First-principles data

crystal	space group	case	theory	remark	result
the gas-phase reaction HfCl4 + SiH(OSiH3)3 → HfHCl3 + SiCl(OSiH3)3	-	second reactant: a molecular model of a hydride; surface modeled: silica	PW6B95-D3(BJ)//ωB97X-D3(BJ)	not checked against measurements	molar reaction enthalpy ΔrH at T = 298 K 98.2 kJ mol⁻¹
gas-phase dissociative electron attachment e⁻ + SiHMeCl2 → SiHCl2⁻ + CH3	-	-	B2GP-PLYP-D3(BJ)//ωB97X-D3(BJ)	not checked against measurements	0 K thermochemical threshold energy 1.62 eV
Li2PtIn	F-43m	single-crystalline, specularity parameter p = 0, average over crystal orientations	RPBE + a Boltzmann size-effect model	not checked against measurements; its bulk resistivity comes from a calculation that missed its lab check	resistivity of a 5 nm wide square wire at 295 K 29.6 μΩ-cm; resistivity of a 10 nm wide square wire at 295 K 19.9 μΩ-cm; resistivity of a 20 nm wide square wire at 295 K 15.0 μΩ-cm; resistivity of a 50 nm wide square wire at 295 K 12.2 μΩ-cm
non-crystalline InGaZnO4 formed by cooling at 270 kelvin per picosecond	-	Ga atom (bonded to 4 O; 2.98 Å from the defect) at interstitial H (charge +1; as a hydroxyl; nearest metals In at 2.5 Å, Zn at 2.5 Å, Zn at 2.7 Å, Zn at 2.7 Å and In at 2.7 Å)	r2SCAN meta-GGA	not checked against measurements; a learned potential made the glass; without the cell's charged background, about 0.2 eV higher per unit of positive charge; with the core hole its sign may differ	Ga 1s binding energy shift in the initial-state approximation, relative to the Ga mean in the pristine film -0.16 eV; initial-state contribution to the Ga 1s binding energy shift, referenced to the same atom with no defect present 0.11 eV
dissociative attachment process e + AsOF → F⁻ + AsO in the gas phase	-	-	r²SCAN-D4//ωB97X-D3(BJ)	not checked against measurements	0 K thermochemical threshold energy 1.57 eV
low quartz (SiO2)	-	substitutional Zn on the Si site (ZnSi), spin-polarized, total moment 1 μB at charge state +1 and 0 μB at charge state 0, not the lowest-energy structure but a metastable one at charge state +1	HSE06 hybrid DFT	it has rearranged away from the named sites; the same atoms are lower as another defect; such values missed their lab check	energy released on relaxing charge state +1 from the equilibrium geometry of charge state 0 to its own 0.99 eV; energy released on relaxing charge state 0 from the equilibrium geometry of charge state +1 to its own 1.69 eV
RhSi	Pnma	single Si self-diffusion hop by the vacancy mechanism, jump vector (-0.37, -0.5, 0.11) in fractional coordinates, jump length 2.66 Å	LAK + a wind-force scattering model	the same calculation in r2SCAN missed its lab check; may be far off, as the crystal has few carriers; its sign is often wrong in transition metals	wind effective charge–resistivity product K for current along the hop direction (negative if the atom is pushed with the electrons) -337 μΩ-cm
dissociative (e,2e) reaction of gas-phase AsI2 leading to neutral AsI and the I⁺ ion	-	-	CCSD(T)//ωB97X-D3(BJ)	not checked against measurements	0 K thermochemical threshold energy 12.11 eV
t-phase ZrO2 (P42/nmc) with 3.12% Ca (cation-site basis) and 1.56% compensating O vacancies (O-site basis)	-	zero external stress, random alloy modelled by one Zr31CaO63 SQS	r²SCAN+rVV10	-	mean Bader charge on Ca atoms 1.58 e; mean Bader charge on Zr atoms 2.69 e; mean Bader charge on O atoms -1.35 e
L12 Al3Sc	-	substitutional Cd on the Sc site (CdSc)	GGA-PBEsol	not checked against measurements	ΔE^f (hydrostatic, ΔV/V0 = -1.5%) 54 meV; ΔE^f (hydrostatic, ΔV/V0 = +1.5%) -54 meV; ΔEf at -2% biaxial strain in the (001) plane 93 meV; ΔEf at +2% biaxial strain in the (001) plane -129 meV; formation energy relative to the unstrained crystal at -1% strain under [100] uniaxial stress 20 meV; formation energy relative to the unstrained crystal at +1% strain under [100] uniaxial stress -26 meV
Cu	Fm-3m	Mg_Cu at the (111) intrinsic stacking fault	r2SCAN meta-GGA	not checked against measurements	ΔE_seg (site adjacent to the fault plane, nearest position, negative = segregation favored) -0.045 eV
cassiterite (SnO2)	-	substitutional C on the Sn site (CSn)	r2SCAN meta-GGA	-	Q_Bader(C), q = +1 2.35 e; Q_Bader(C), q = 0 2.35 e